First-principles data

Crystal, Space group, Theory, Remark, Energy of formation [eV per atom], experimental value
tetragonal copper dichloride (CuCl2), P4/mmm, r2SCAN+D3(BJ), doubtful: it includes the strain energy of another functional's geometry, -0.44, CuCl2 (C2/m): formation enthalpy -220.1 kJ/mol (298 K)
cubic BiAlO3, -, LDA, -, -2.46, -
rhombohedral BiSbSTe2, R3m, r2SCAN, doubtful: it includes the strain energy of another functional's geometry, -0.20, -
Ga4P2AsSb, P-42m, PBEsol, -, -0.26, -
orthorhombic anhydrous magnesium sulfate (MgSO4), Cmcm, SevenNet-0 (machine-learned potential), -, -1.97, formation enthalpy -1284.9 kJ/mol (298 K)
Pb2SnTiO6, P4/mmm, PBEsol, -, -1.92, -
cubic InBSH4, F-43m, PET-MAD-S 1.6 (machine-learned potential), -, 0.15, -
monoclinic SrBa3O2I4, Cm, PBE, -, -2.25, -
monoclinic Al6P5As, Cm, WC, doubtful: it includes the strain energy of another functional's geometry, -0.28, -
Ba2LaVO6, C2/m, WC, -, -3.06, -
trigonal Mn4Mg2S5Se, P3m1, PBE, doubtful, -0.79, -
hexagonal VPbS3, P6_3/mmc, PW91, doubtful: it includes the strain energy of another functional's geometry, -0.56, -